We ran HSE06 + spin-orbit coupling on electrons in SrZr4(PO4)6 (space group R-3) (remark: The electrons are so heavy that they may hop rather than move in bands, which the calculation assumes) and found that its highest power factor normalised by the relaxation time at room temperature is 3.2 ×10¹⁰ W/(m K² s), its highest power factor normalised by the relaxation time at 600 K is 3.0 ×10¹⁰ W/(m K² s) and its highest power factor normalised by the relaxation time at 900 K is 3.3 ×10¹⁰ W/(m K² s).

When p-type carriers in Ba5Se4S (space group Immm) is calculated with HSE06 + spin-orbit coupling, the maximum S²σ/τ at room temperature for abs(S) ≥ 100 μV/K is 9.6 ×10¹⁰ W/(m K² s).